Calculated properties

According to r2SCAN, Pd2BaSi (Pmmn) has a magnetic moment of 0.00 μB/atom.
At the DD-r2SCANH level, K2TiCl6 (I4/m) shows a calculated band gap of 4.89 eV.
According to r2SCAN+rVV10, AuCuNa4Sb2 (Pnnm) has a magnetic moment of 0.00 μB/atom.
According to r2SCAN+rVV10, ReThSi3 (I4mm) has a formation energy of -0.51 eV/atom.
At the r2SCAN level, BiYO2Br2 (P4mm) shows a volume of 21.4 Å³/atom.
At the r2SCAN+rVV10 level, Au2LiP (I41/amd) shows a lowest optical vibration at Γ of 12 cm⁻¹ and a highest vibration at Γ, with the longitudinal shift of 458 cm⁻¹.
At the r2SCAN level, PbY2O4 (Fd-3m) shows a formation energy of -3.03 eV/atom.
According to r2SCAN, Al2Mg3Si6O18 (Cccm) has a magnetic moment of 0.00 μB/atom.
At the r2SCAN level, GeF2 (P212121) shows a density of 3.75 g/cm³, an energy above competing phases of 12 meV/atom and a cohesive energy of 4.05 eV/atom. As measured, it has a density of 3.64 g/cm³ (orthorhombic, 298 K) and a cohesive energy of 4.19 eV per atom (heats of formation).
According to HSE06, TlTcO4 (thallium pertechnetate) (Pnma) has a calculated band gap of 3.31 eV.
At the r2SCAN level, HfCu (Pm-3m) shows a formation energy of -0.11 eV/atom.
According to r2SCAN, In2Si3B2O10 (Fdd2) has a density of 3.49 g/cm³, an energy above competing phases of 74 meV/atom and a cohesive energy of 5.98 eV/atom.
At the HSE06 level, Pb2MgWO6 (R-3) shows a calculated band gap of 3.32 eV.
According to r2SCAN, NiMg2Lu (Cmcm) has a density of 5.66 g/cm³, an energy above competing phases of -3 meV/atom, a cohesive energy of 3.35 eV/atom and a states at Fermi level of 0.47 per eV per atom.
At the Boltzmann equation in r2SCAN level, MoNa3O3F3 (R3) shows a mean lattice thermal conductivity in r2SCAN at 300 K of 2.09 W/(m K).
At the Boltzmann equation in PET-MAD, on a structure that the potential relaxed and DFT didn't, with Cu's mass set to 35.2 level, Cu2SrLi2N2 (I41/amd) (temperature: 300, mass of: Cu, mass: 35.2) shows a mean lattice thermal conductivity at 300 K by the Boltzmann equation in a learned potential, with one element's mass changed of 9.38 W/(m K), a lattice thermal conductivity in its best direction at 300 K by the Boltzmann equation in a learned potential, with one element's mass changed of 12.74 W/(m K), a lattice thermal conductivity in its worst direction at 300 K by the Boltzmann equation in a learned potential, with one element's mass changed of 2.65 W/(m K), a ratio of the best direction's lattice thermal conductivity to the worst's at 300 K by the Boltzmann equation in a learned potential, with one element's mass changed of 4.81, a mean lattice thermal conductivity with one isotope of each element at 300 K by the Boltzmann equation in a learned potential, with one element's mass changed of 9.69 W/(m K) and a mean width of the phonons, as a share of their frequency, at 300 K by the Boltzmann equation in a learned potential, with one element's mass changed of 2.1 %.